Task: estimate the TASK result for an O vacancy with 2 La in place of Hf and Zr beside it near the interface of orthorhombic Hf0.5Zr0.5O2(100) on amorphous Al2O3 (0.0 angstroms inside the Al₂O₃ (amorphous) from interface 1) (remark: one site in one model; the same calculation in HSE06 missed its lab check).
Answer: ε(0/-1) − E_VBM (orthorhombic Hf₀.₅Zr₀.₅O₂) 4.47 eV and ε(-1/-2) − E_VBM (orthorhombic Hf₀.₅Zr₀.₅O₂) 4.65 eV

Q: What does TASK give for interstitial O near the orthorhombic Hf₀.₅Zr₀.₅O₂(100)/amorphous SiO₂ interface (amorphous SiO₂ layer, 1.0 Å away from interface 2, bonded to 1 oxygen when the charge is +2, and to 1 hafnium and 1 silicon when it is -2) (remark: one site in one model; includes a wider rearrangement of the stack; the defect moves or rebonds away from this site; its depth differs with its charge; the same calculation in HSE06 missed its lab check)?
A: The ε(+2/-2) − E_VBM (orthorhombic Hf₀.₅Zr₀.₅O₂) is 2.12 eV.